| crystal | system | method | remark | net charge on Mo from ground-state IAO population analysis [e] |
|---|---|---|---|---|
| a-Al2O3/1L-MoS2 heterostructure | Mo atom (bonded to 5 S at 2.36 to 2.38 Å; 2.4 Å from the defect's centre; 3.0 Å into the monolayer MoS2 from the other interface) at an S vacancy (charge 0; 1.6 Å into the monolayer MoS2 from the interface) in a stack | HSE06 on HSE06+D3(BJ) geometries | one small model of the interface | 0.38 |